## Al(111)/ZnGeO₃(0001), lattice match 2
r²SCAN+rVV10 with HSE06 band edges results
remark: this method failed a lab check: a barrier's change between two metals on one substrate
n-SBH: 0.712 eV
p-SBH: 3.75 eV

## SrS(100)/Na₂Se(111)
r²SCAN+rVV10 results
work of separation: 0.485 J/m^2
shortest film–substrate distance: 2.72 Å
interface dipole: 0.326 eV